Simulation summary

At the r2SCAN on HSE06 geometries level, the fluorine–carbon complex (FO–CSi) in alpha-quartz SiO$_{2}$ (charge 0, spin 1/2, about C1 symmetry, nucleus: O with 2 Si at 1.61 Å, 3.76 Å from the atom with the most spin) (remark: in a test radical the isotropic part was over 25% off the all-electron value) shows a ¹⁷O Fermi contact term of -7.03 MHz and a uniaxial hyperfine constant b of the oxygen-17 nucleus (A∥ = a + 2b) of -0.55 MHz.

According to HSE06, arsenic incorporated on the aluminum sublattice (AsAl) in corundum (Al$_{2}$O$_{3}$) (charge -1, spin 1/2, about C3 symmetry, nucleus: O with 3 Al at 1.82 to 1.92 Å and 1 As at 1.98 Å, 1.98 Å from the atom with the most spin, mean of 3 alike) has a ¹⁷O Fermi contact term of 3.41 MHz, a uniaxial hyperfine constant b of the oxygen-17 nucleus (A∥ = a + 2b) of -4.93 MHz, a quadrupolar coupling constant χ of oxygen-17 of 1.71 MHz, an electric field gradient asymmetry parameter of 0.86, a net unpaired spin inside the atomic Voronoi polyhedron of 0.029 electrons and a p contribution to the site's PAW-sphere spin magnetisation of 0.012 electrons.

According to DD-PBE0 on HSE06 geometries, F on O's site in monoclinic HfO2 [P21/c] (charge 0, spin 1/2, on the O site with 3 Hf at a mean 2.08 Å, about C1 symmetry, nucleus: O with 4 Hf at 2.12 to 2.28 Å, 2.13 Å from the atom with the most spin) has a ¹⁷O Fermi contact term of -4.03 MHz, a uniaxial hyperfine constant b of the oxygen-17 nucleus (A∥ = a + 2b) of -7.11 MHz, a quadrupolar coupling constant χ of oxygen-17 of 0.41 MHz and a net unpaired spin inside the atomic Voronoi polyhedron of 0.089 electrons.

According to HSE06, nitrogen incorporated on the oxygen sublattice (NO) in O1 Zn1 (charge +2, spin 1/2, about Cs symmetry, nucleus: O with 4 Zn at 1.96 to 1.99 Å, 3.28 Å from the atom with the most spin, mean of 2 alike) (remark: this charge is never the stable one) has a ¹⁷O Fermi contact term of -8.26 MHz, a uniaxial hyperfine constant b of the oxygen-17 nucleus (A∥ = a + 2b) of -3.00 MHz, a quadrupolar coupling constant χ of oxygen-17 of -0.68 MHz, an electric field gradient asymmetry parameter of 0.51, a net unpaired spin inside the atomic Voronoi polyhedron of 0.017 electrons and a PAW-sphere s spin population of the atom of 0.001 electrons.

At the r2SCAN on HSE06 geometries level, cobalt incorporated on the gallium sublattice (CoGa) in monoclinic Ga1 In1 O4 Zn1 [P2/m, monoclinic] (Ga and Zn ordered in rows, charge 0, spin 2, about Cs symmetry, nucleus: O with 1 Co at 1.98 Å and 3 In at 2.20 to 2.22 Å, 1.98 Å from the atom with the most spin) (remark: in a test radical the isotropic part was over 25% off the all-electron value) shows a ¹⁷O Fermi contact term of -17.2 MHz and a uniaxial hyperfine constant b of the oxygen-17 nucleus (A∥ = a + 2b) of -3.55 MHz.